DFT results

Crystal; Symmetry; Theory; Result; experiment
orthorhombic BaTb2S4; Pnma, No. 62; r2SCAN meta-GGA; "density 5.32 g/cm³; signed distance to the hull of all other phases (positive above) -71 meV atom⁻¹"; density = 5.32 g/cm³ (CaFe2O4 type, X-ray density)
triclinic CsZn4Ga3Al2Te3Se9(1-10) slab; P1, No. 1; r2SCAN+rVV10; specific surface energy 0.5 J m⁻²; -